Calculated properties

Formula & Space group & experimental value & Method & Remark & Formation energy [eV per atom] \\
\hline
Al1 In5 N6 & No. 157 & - & r2SCAN meta-GGA & - & -0.34 \\
Cd5 Hg1 S3 Se3 & No. 156 & - & r2SCAN meta-GGA & - & -0.70 \\
ZrN & P63/mmc & ZrN (Fm-3m): formation enthalpy = -1.894 eV/atom (298 K) & DFT (PBE) & - & -1.70 \\
Ta2Cu & P4/mmm & - & r2SCAN+rVV10 & - & 0.70 \\
SnSi2Ge3 & Cm & - & PET-OMAD-S (machine-learned potential) & - & 0.06 \\
copper monosulfide & No. 131 & CuS (covellite, P63/mmc): formation enthalpy = -53.1 kJ/mol (298.15 K) & BLYP & doubtful: it includes the strain energy of another functional's geometry & -0.14 \\
InAlAsSb & P3m1 & - & MACE-MPA-0 (machine-learned potential) & - & -0.18 \\
Ti2WVSi4 & Pmmm & - & r2SCAN meta-GGA & - & -0.31 \\
As6 Sb1 Sn5 & No. 8 & - & DFT-LDA & doubtful: it includes the strain energy of another functional's geometry & 0.00 \\
H3 Ir1 & No. 167 & - & DFT (PBE) & - & 0.17 \\
Cd1 Se2 Sn1 & No. 166 & - & DFT (PBE) & - & -0.46 \\
CoZrSi2 & Pmn21 & - & MACE-MPA-0 (machine-learned potential) & - & -0.61 \\
Au1 Ga1 Se1 Te1 & No. 123 & - & DFT (PBEsol) & - & -0.10 \\
MnFeSn4 & I422 & - & MACE-MPA-0 (machine-learned potential) & - & -0.01 \\
Ga1 In1 O8 Sc2 Si1 & No. 8 & - & MACE-MPA-0 (machine-learned potential) & - & -2.63 \\
thallium gallium telluride & No. 166 & - & DFT (PBE) & - & -0.22 \\